La2MnO4 (I4/mmm) | r²SCAN+rVV10 (remark: the magnetic order is undecided) | magnetic moment 0.65 μB/atom